{"compound": "TlPN2", "space_group": "Fd-3m", "method": "rVV10", "remark": "doubtful", "hole mass (harmonic mean over directions) [m_e]": 0.775}
{"compound": "Sc2SiGe", "space_group": "Amm2", "system": "[010]–[001] shear strain: +3.38%", "method": "hybrid DFT (HSE06)", "calculated band gap [eV]": 0.00}
{"compound": "CsTl2NbTe4", "space_group": "I-42m", "method": "LAK", "remark": "doubtful", "electron effective mass [electron masses]": 0.97}
{"compound": "Sr2CdAsSb", "space_group": "Cmc21", "system": "ε_biax = +1.5% in the (010) plane, all other strains zero", "method": "hybrid DFT (HSE06)", "calculated band gap [eV]": 0.90}
{"compound": "SrPtO3", "space_group": "Imma", "system": "+2% isotropic strain within the (100) plane", "method": "DFT (PBEsol)", "remark": "without LO-TO splitting", "highest zone-center phonon [cm⁻¹]": 602}
{"compound": "Ni4CuAl3", "space_group": "P4/mmm", "method": "DFT (PBEsol)", "remark": "without LO-TO splitting", "highest zone-center phonon [cm⁻¹]": 354}
{"compound": "BeC2 (beryllium acetylide)", "space_group": "P42/mnm", "method": "r²SCAN+rVV10", "lattice constant a [Å]": 3.354, "lattice constant c [Å]": 5.129, "density [g/cm³]": 1.902, "mean distance to the nearest neighbour [Å]": 1.414, "mean distance from Be to its 2 nearest neighbours [Å]": 1.748}
{"compound": "Mg5SSe4", "space_group": "Immm", "system": "under uniaxial strain of +2.4% in the [010] direction", "method": "PBEsol+D3(BJ)", "calculated band gap [eV]": 1.72}
{"compound": "NaKAuAs", "space_group": "Ama2", "method": "DFT (PBEsol)", "bulk modulus [GPa]": 26}
{"compound": "Pb2Fe2OS2F2", "space_group": "I4/mmm", "system": "under 6 GPa", "method": "MS0", "magnetic moment [μB per atom]": 0.86}
{"compound": "PtAlSn", "space_group": "F-43m", "method": "hybrid DFT (HSE06)", "remark": "doubtful", "density of states within about 0.4 eV of the Fermi level [states/eV per atom]": 0.276}
{"compound": "Ti4RuPd", "space_group": "P4/mmm", "system": "-2% isotropic strain within the (001) plane", "method": "HISS", "remark": "without LO-TO splitting", "highest zone-center phonon [cm⁻¹]": 360}
{"compound": "La2Sc2Ge2N", "space_group": "I4/mmm", "method": "DFT (PBEsol)", "lowest optical phonon at the zone centre (negative if imaginary) [cm⁻¹]": 86.29, "resistivity from phonons at 300 K (in the basal plane) [μΩ cm]": 109.0, "resistivity from phonons at 300 K (along c) [μΩ cm]": 103.8, "electron-phonon coupling constant λ": 0.371, "electrons' mean free path at 300 K [nm]": 2.362}
{"compound": "AuIn", "space_group": "I41/amd", "method": "hybrid DFT (HSE06)", "remark": "doubtful: it includes the strain energy of another functional's geometry", "formation energy [eV per atom]": -0.08, "experimental value": "AuIn (phase not stated): formation enthalpy -10.8 kcal/mol (298.15 K)"}
{"compound": "La2YO3", "space_group": "P-3m1", "system": "-2.4% isotropic strain within the (0001) plane", "method": "DFT (r2SCAN)", "volume [Å³ per atom]": 15.7}
{"compound": "TaWRe2P4", "space_group": "Fmm2", "method": "DFT (PBEsol)", "formation energy [eV per atom]": -0.48}